Computed values

| formula | symmetry | method | result |
|---|---|---|---|
| YCoRh2C | P4/mmm | r2SCAN | lightness (L*) 76; a* value -1; CIE 1976 b* coordinate 1; C* (CIELAB color) 2 |
| La8Mg2Ag | C2/m | r2SCAN | number of 5d electrons per lanthanum atom in filled states 2.4; occupied La 5d band center relative to the Fermi level -0.94 eV; number of 4f electrons per lanthanum atom in filled states 0.1; occupied La 4f band center relative to the Fermi level -0.60 eV; number of 4d electrons per silver atom in filled states 9.8; occupied Ag 4d band center relative to the Fermi level -4.67 eV |
| KSrF3 | Pnma | HSE06 | computed E_gap 8.47 eV |
| SrIrZn2Ga | P4/mmm | r2SCAN | maximum ρλ over the transport axes 34.9 ×10⁻¹⁶ Ω m² |
| RbAgCoBr5 | C2/c | r²SCAN+U+rVV10 | average volume per atom 31.3 Å^3/atom |
| Ti2FePd9 | P4/mmm | r2SCAN | heat of formation -0.50 eV/atom |
| Ni3PdO6 | R3 | r²SCAN+U | conduction-band effective mass parallel to the ab plane 2.3 mₑ; electron effective mass along the c axis 1.0 mₑ |
| Zn(H2PO2)2 | Pmma | r²SCAN+rVV10 | m_dh* 4.1 mₑ; 300 K effective density of valence-band states N_V 2.1e+20 cm^-3; energy spacing of the two uppermost valence bands 0.00 eV |